LAK on r²SCAN geometries run on low-density a-InGaZnO4 (ρ = 5.53 g/cm³), Zn atom (bonded to 5 O and 1 H; to 5 O without the defect; 2.04 Å from the defect) at interstitial H (charge -1; as H on metal; nearest metals Zn at 1.6 Å, Zn at 2.0 Å, Zn at 2.6 Å, Ga at 3.1 Å and Ga at 3.2 Å) (remark: such values missed their lab check; a learned potential made the glass; usually not the lowest form at this charge) finished: ⁶⁷Zn quadrupole coupling C_Q (eQV_zz/h) = 16.0 MHz
r²SCAN run on amorphous 5:1:3 indium-gallium-zinc oxide, Zn atom (bonded to 4 O at 1.91 to 2.10 Å), undefected host, quenched structure no. 3 (remark: such values missed their lab check; a learned potential made the glass) finished: ⁶⁷Zn quadrupole coupling C_Q (eQV_zz/h) = 34.0 MHz, EFG tensor asymmetry = 0.52
LAK on r²SCAN geometries run on amorphous In-Zn mixed oxide with a molar In-to-Zn ratio of 1:3, Zn atom (bonded to 5 O; 3.99 Å from the defect) at interstitial H (charge -1; as H on metal; nearest metals Zn at 1.8 Å, Zn at 1.9 Å, In at 2.1 Å, Zn at 2.9 Å and Zn at 3.0 Å) (remark: such values missed their lab check; a learned potential made the glass; usually not the lowest form at this charge) finished: ⁶⁷Zn quadrupole coupling C_Q (eQV_zz/h) = -21.7 MHz
HSE06 on r²SCAN geometries run on amorphous 2:1:1 indium-gallium-zinc oxide, Zn atom (bonded to 4 O; 3.64 Å from the defect) at an O vacancy (charge +2; the missing O was bonded to 4 In; nearest metals In at 2.1 Å, In at 2.5 Å, In at 2.6 Å, In at 2.7 Å and Zn at 3.6 Å) (remark: such values missed their lab check; a learned potential made the glass) finished: ⁶⁷Zn quadrupole coupling C_Q (eQV_zz/h) = 23.0 MHz